According to ωB97X-D3(BJ), the transition state of the gas-phase oxidative addition IrCp + HI → IrHCpI (on the triplet potential energy surface) has a I-H distance (breaking bond) of 1.65 Å, a I-H Mayer bond order (breaking bond) of 0.88, a Ir-I distance (forming bond) of 2.59 Å, a Ir-I Mayer bond order (forming bond) of 0.64, a Ir-H distance (forming bond) of 2.52 Å and a Ir-H Mayer bond order (forming bond) of 0.10.

At the ωB97X-D3(BJ) level, the gas-phase oxidative addition Rh(EtCp) + HI → RhH(EtCp)I shows a I-H distance (broken bond, in the product) of 2.86 Å, a I-H Mayer bond order (broken bond, in the product) of 0.03, a Rh-I distance (new bond in the product) of 2.54 Å, a Rh-I Mayer bond order (new bond in the product) of 0.97, a Rh-H distance (new bond in the product) of 1.56 Å and a Rh-H Mayer bond order (new bond in the product) of 0.90.